DFT results

* AuAg₂Sn (space group P4/mmm): LDA DOS within ~0.4 eV of EF 0.308 states/eV per atom
* LaHf₂Zn₉ (space group R-3m), Va_Zn⁰ center (site 2 of 3), 36-atom simulation cell: r2SCAN DOS within ~0.4 eV of EF 0.653 states/eV per atom
* 4Hb-TaSe2 (space group P63/mmc), Bi substituting for Ta (site 1 of 2), 1 in 16: r2SCAN+D3(BJ) (remark: doubtful: the cells may differ in a second way, such as a distortion that only some of them made, so their differences needn't come from the stated change) DOS within ~0.4 eV of EF 0.462 states/eV per atom
* Mg₃FeAl₉Si₅ (space group P31m), As_Si center (site 2 of 2), substitution level 1/15: LDA DOS within ~0.4 eV of EF 0.262 states/eV per atom